DFT results

* AgCu2Sn (Pmm2): revPBE (remark: doubtful: it includes the strain energy of another functional's geometry) E$_{form}$ 0.1 eV/atom